Calculated properties

- ScMn6P4 in P-6m2: DFT-r2SCAN ρλ along the worst axis 39.4 ×10⁻¹⁶ Ω m²
- V3CrIr4 in Cmmm: DFT-r2SCAN ρλ along the worst axis 13.8 ×10⁻¹⁶ Ω m², spin polarization of the current 6 %
- Pt5CdGe in P4/mmm: DFT-r2SCAN ρλ along the worst axis 10.4 ×10⁻¹⁶ Ω m²
- Ba3BiSn2O9 in P-3m1: DFT-r2SCAN ρλ along the worst axis 191 ×10⁻¹⁶ Ω m²
- La2Ru2Cu in Immm: DFT-r2SCAN ρλ along the worst axis 24.6 ×10⁻¹⁶ Ω m²
- AgAu2 in Pnma: DFT-r2SCAN ρλ along the worst axis 12.8 ×10⁻¹⁶ Ω m²
- BaSr3Zn in C2/m: DFT-r2SCAN ρλ along the worst axis 87.9 ×10⁻¹⁶ Ω m², spin polarization of the current -57 %
- Sc3Rh2PdSn3 in P-62m: DFT-r2SCAN ρλ along the worst axis 55.1 ×10⁻¹⁶ Ω m²